Calculated properties

Within r2SCAN+rVV10, Sb2CrS6 in C2/m is found to have a net magnetization of 0.3 μ_B/atom.
a (010)-oriented Pb2HgS2I2 surface in C2/m (4.4 Å slab) was studied in r2SCAN+SOC (remark: doubtful: it includes the strain energy of another functional's geometry), where its specific surface energy equals 0.1 J/m².
YMn3Al4O12 in Im-3 was studied in PBEsol+SOC (remark: not the ground state), where its largest on-site spin moment equals 3.656 μ_B and its maximum absolute m_orb over all atomic sites equals 0.023 μ_B.
In substituting for Al (5-fold site) in CaPt4Al6 in P-6m2 (1 in 18) was studied in MACE-MPA-0 (machine-learned potential), where its substitution energy equals 1.2 eV.